r2SCAN+SOC gives electrons in As$_4$Be$_2$GeSi (I$\bar{4}$) (remark: The undoped crystal's own electrons and holes change the coefficient by 10 μV/K or more up to 10¹⁸ per cm³ at 900 K, and the second set's often at heavier doping and lower temperature too. Those values hang on the gap, and on giving electrons and holes the same relaxation time. r2SCAN usually makes a gap too narrow. HSE06 gives these bands a gap of 1.15 eV) a peak relaxation-time-normalized power factor at 300 K of 4.2 ×10¹⁰ W/(m K² s), a peak relaxation-time-normalized power factor at 600 K of 20 ×10¹⁰ W/(m K² s) and a peak relaxation-time-normalized power factor at 900 K of 45 ×10¹⁰ W/(m K² s).
r²SCAN gives Cu$_3$Nb$_2$O$_8$ (P$\bar{1}$) (at a temperature of 600 K) a Λ$_{median}$ of heat-carrying phonons of 16 nm, a median group speed of heat-conducting phonon modes of 2.9 km/s and a median τ$_{ph}$ (heat carriers) of 4.7 ps.